Computed values

Formula & Symmetry & Case & Theory & Result \\
\hline
Cd4S3Te & Amm2 & +2% biaxial strain in the (010) plane & DFT-PBE & strain energy E$_s$ 4.784 meV per atom; mean in-plane normal stress in the tension-positive convention 1.493 GPa \\
ordered CdSe$_{0.75}$Te$_{0.25}$ & P3m1, trigonal & -3% uniaxial deformation along [0001] & DFT-PBEsol & strain energy E$_s$ 4.529 meV per atom; tension-positive uniaxial stress -1.587 GPa \\
CdZnSSe & R3m, rhombohedral & +1% (0001) biaxial strain, out-of-plane dimension fixed & DFT-PBEsol & strain energy E$_s$ 1.887 meV per atom; mean in-plane normal stress in the tension-positive convention 1.263 GPa \\
HfTe$_5$ & Cmcm, orthorhombic & +2% (010) biaxial strain, out-of-plane dimension fixed & PBE+D3(BJ) & strain energy E$_s$ 6.969 meV per atom; mean in-plane normal stress in the tension-positive convention 1.848 GPa \\